r2SCAN+rVV10 gives the etch step (*O)3Si(OCH3) + H2O(g) → (*O)3Si(OH) + CH3OH(g) (H2O replacing OCH3) on α-cristobalite SiO2(101) with 4.9 OCH3 per nm² (1.63 nm² cell) a zero-point correction to the activation barrier (from the adsorbed state) of -0.05 eV, a zero-point correction to the transition-state energy (relative to the separated reactants) of 0.04 eV, a zero-point correction to the adsorption energy before reaction of 0.08 eV and a zero-point correction to the reaction energy (from the separated reactants to the separated products) of 0.03 eV.